Calculated properties

compound; symmetry; system; functional; remark; result
perfect crystal of L12 Al3Sc; -; stretched perpendicular to the (111) plane at 0 K, zero lateral and shear strain, smallest unit cell, which cannot slip, positive values tensile; DFT (PBEsol); -; "σn at ε = 18% 15.9 GPa; σn at ε = 21% 16.3 GPa; σn at ε = 22.5% 16.3 GPa; σn at ε = 23.25% 16.3 GPa; σn at ε = 24% 16.2 GPa; σn at ε = 27% 16.0 GPa"
single Ru adatom at an A step (with a square microfacet) of Hf(0001); -; -; DFT (PBEsol); -; "distance to the nearest Hf atom at the step's foot 2.53 Å; Hirshfeld spin moment, absolute value, at the step's foot 0.00 μB"
SiC; F-43m; interstitial Na at the C core of the Lomer edge dislocation, Burgers vector 1/2⟨110⟩, line along ⟨110⟩, glide plane (001), core structure: 5/7 ring, one defect per 12.3 Å of line; DFT (r2SCAN); the crystal between the cell's cores is strongly sheared; "dNN(Na), bulk, q = +1 1.99 Å; Löwdin charge of Na in the bulk, charge state +1 0.80 e"
rutile GeO2; P42/mnm; Cr on Ge's site, charge -1, spin 3/2, about D2h symmetry, nucleus: O with 2 Ge at 1.84 Å and 1 Cr at 1.96 Å, 1.96 Å from the atom with the most spin, mean of 2 alike; r2SCAN on HSE06 geometries; -; "oxygen-17 quadrupole coupling constant (QCC) 7.15 MHz; integrated spin magnetization in the atom's Voronoi volume 0.024 electrons"